First-principles data

| Crystal | Space group | Case | Theory | Result |
|---|---|---|---|---|
| rutile TiO2 | P42/mnm | temperature: 300 | Boltzmann equation in r2SCAN | mean relative spectral width of the phonon modes at room temperature from Boltzmann transport theory at the r²SCAN level 19.40 % |
| N3 U1 Zr2 | P-3m1 | temperature: 300 | Boltzmann equation in r2SCAN | mean relative spectral width of the phonon modes at room temperature from Boltzmann transport theory at the r²SCAN level 0.43 %; off-diagonal share of the lattice thermal conductivity at room temperature from r2SCAN Boltzmann transport 0.33 % |
| Ge2 Te3 | P-31m | temperature: 300 | Boltzmann equation in r2SCAN+rVV10 | mean relative spectral width of the phonon modes at room temperature from Boltzmann transport theory at the r²SCAN level 2.57 %; off-diagonal share of the lattice thermal conductivity at room temperature from r2SCAN Boltzmann transport 6.20 % |
| thallium gallium ditelluride | I4/mcm | temperature: 300 | Boltzmann equation in r2SCAN | mean relative spectral width of the phonon modes at room temperature from Boltzmann transport theory at the r²SCAN level 17.27 % |